DFT results

r2SCAN meta-GGA run on amorphous Ta₂O₅ layer between (001)-oriented TiN electrodes, Ti atom (bonded to 5 N at 2.02 to 2.22 Å; in the electrode's outer plane) in a stack (remark: one small model of the interface) finished: Bader charge of Ti (ground state) = 1.84 e
PBEsol (partly with r2SCAN force constants) + T-matrix and Boltzmann transport run on monoclinic zirconium dioxide in P2₁/c, No. 14, Zn-for-Zr substitution, [defect] = 1×10²⁰ cm⁻³, q = -2, ignoring scattering from mobile carriers (remark: the same calculation in r2SCAN missed its lab check on dopants that give free carriers; the defect's scattering is probably a little low; the host's anharmonic force constants fit less well than usual) finished: mean phonon-defect scattering rate from the force-constant change alone (1.5 THz) = 8.9 ns⁻¹, mean phonon-defect scattering rate from the force-constant change alone (2 THz) = 63 ns⁻¹, mean phonon-defect scattering rate from the force-constant change alone (3 THz) = 130 ns⁻¹, mean phonon-defect scattering rate from the force-constant change alone (4 THz) = 120 ns⁻¹, mean phonon-defect scattering rate from the force-constant change alone (6 THz) = 120 ns⁻¹, mean phonon-defect scattering rate from the force-constant change alone (8 THz) = 130 ns⁻¹